Simulation summary

formula & symmetry & functional & remark & hole mass (harmonic mean over directions) [m_e] \\
\hline
Bi4Ni4Ti3 & I-42m & DFT-r2SCAN & - & 0.792 \\
Al4As4GaSb & C2 & EV93 & - & 0.259 \\
As3Ba4Cd2P & Cm & DFT-r2SCAN & doubtful & 0.471 \\
MnO4Pd & C2/m & rVV10 & not the ground state; doubtful & 3.211 \\